DFT results

PBEsol run on Ru3 Ta2 in Fmmm, no. 69 finished: mean atomic volume = 15.4 A^3/atom
PBEsol run on Sn1 Zn1 Zr6 in Pm-3, no. 200 finished: mean atomic volume = 20.8 A^3/atom
r²SCAN run on Ba3In2O6 in I4/mmm, +3% shear strain between [110] and [001] finished: E(ε) − E(0) = 2.001 meV atom⁻¹, shear stress σ_s = 1.228 GPa
r²SCAN run on ordered SnSe0.2Te0.8 in R-3m, no. 166 finished: mass per unit volume = 6.290 g/cm3, mean nearest-neighbor separation = 3.136 angstrom, unit-cell edge length a = 4.457 angstrom, unit-cell edge length c = 54.46 angstrom, Sn-site bond length averaged over the 6 nearest neighbours = 3.150 angstrom
r2SCAN+D3(BJ) run on F3 H2 P1 in Cmcm, no. 63, at a pressure of 2 GPa (remark: doubtful: it relaxed to a cell whose proportions differ from the given one's by over 8%) finished: lowest Γ-point phonon frequency excluding acoustic modes (imaginary reported as negative) = -39.74 cm-1
PBEsol run on Co2 Mn1 Y2 in Immm, no. 71 (remark: without LO-TO splitting) finished: top zone-centre optical mode = 226 cm-1
r²SCAN run on As1 F5 O1 Rb2 in I4mm, no. 107 finished: theoretical band gap = 4.24 eV
MACE-MPA-0 (machine-learned potential) run on ordered Co5Si0.5Ge0.5 in C2/m, no. 12 finished: mean atomic volume = 11.0 A^3/atom